Calculated properties

When Sn₂PuLiSe₄ (space group P2/m, no. 10) is calculated with r2SCAN+rVV10, the density-of-states mass of conduction electrons is 5.0 mₑ, the conduction band effective density of states Nc at 300 K is 2.8e+20 cm⁻³, the energy distance to the next-lowest conduction band with the same spin orientation is 0.00 eV, the hole effective mass is 0.46 mₑ, the hole density-of-states effective mass is 0.58 mₑ and the effective density of states in the valence band at 300 K is 1.1e+19 cm⁻³.

We ran HSE06 on Y4CSe3 (space group I4/mmm) and found that its calculated Eg is 0.00 eV.

When Zn₂Ag₅Sr₂ (space group P4/mmm, no. 123) is calculated with r2SCAN, the unscreened free-electron (Drude) plasma energy is 5.43 eV, the lowest bare plasma energy over all polarisations is 4.84 eV, the energy of the lowest-lying plasmon is 4.28 eV, the spectral width of the transmission window above the plasmon is 0.00 eV, the localised surface plasmon Q factor (−ε1/ε2) for 633 nm light is 1.5 and the solar absorptance at zero transmittance is 21 %.

When CdHgGeSe₄ (space group I4̄, no. 82) is calculated with r2SCAN+rVV10 shifted to the HSE06 gap, the static refractive index n(0) is 2.82, the high-frequency relative permittivity is 7.96, the index of refraction at 589 nm is 3.17, the long-wavelength birefringence is 0.062, the 589 nm birefringence is 0.055 and the direct optical absorption onset E_onset at 1 μm⁻¹ is 1.54 eV.

We ran r2SCAN on Pt₁₄RhSb (space group Cmmm, no. 65) and found that its ε2^inter(3 eV) is 12 and its ε2^inter(5 eV) is 6.1.

When Sr₆CuC₂N₇ (space group P2₁/c, no. 14) is calculated with r2SCAN, the average electron effective mass is 1.00 mₑ.

We ran r2SCAN+rVV10 on La3MgBi5 (space group P63/mcm) and found that its elastic modulus c11 is 84.4 GPa, its elastic modulus c12 is 53.6 GPa, its elastic modulus c13 is 32.2 GPa, its elastic modulus c33 is 98.6 GPa and its elastic modulus c44 is 10.9 GPa.

When IrSrF₆ (space group P1̄, no. 2) is calculated with r2SCAN, the hole effective mass at 10° from the a* axis is 13 mₑ, the hole effective mass at 19° from the normal to the ab plane is 37 mₑ and the hole effective mass at 17° from the b axis is 48 mₑ.

We ran r2SCAN on CoC₆N₆H₃ (space group P3̄1m, no. 162) and found that its minimum carbon–nitrogen bond distance d_min is 1.15 angstrom, its minimum nitrogen–hydrogen bond distance d_min is 1.26 angstrom and its minimum cobalt–carbon bond distance d_min is 1.87 angstrom.

We ran r2SCAN on Mg4Ag2Au (space group R-3m) and found that its Fermi-level density of states g(EF) in the presence of SOC is 0.25 per eV per atom.

We ran r2SCAN on Ca3Al2 (space group C2/c) and found that its K0 is 34 GPa.

We ran r2SCAN on Ga₂Mg₂Ca (space group I4/mmm, no. 139) and found that its unscreened free-electron (Drude) plasma energy is 5.28 eV, its lowest bare plasma energy over all polarisations is 5.03 eV, its energy of the lowest-lying plasmon is 12.35 eV, its localised surface plasmon Q factor (−ε1/ε2) for 633 nm light is 0.81, its solar absorptance at zero transmittance is 38 % and its VLT (10 nm film) is 32 %.